r²SCAN predicts that interstitial O segregated to the (103)[010] STGB of C11b-structured WSi2 (area per solute atom of 1.00 nm²) (remark: not checked against measurements) has a ground-state-site segregation energy from an interstitial site in bulk WSi2 (negative if energetically favourable) of -1.55 eV. r²SCAN gives interstitial C segregated to the tetragonal WSi2(110)/TiN(111) interface with N termination of the TiN (1 solute per 0.71 nm², 4:9 surface unit cell match, twist angle 0.2°, TiN strain 1.2% and 0.4%) (remark: not checked against measurements; an idealized interface, with no sites tried inside the TiN) a ground-state-site segregation energy from an interstitial site in bulk WSi2 (negative if energetically favourable) of -4.00 eV.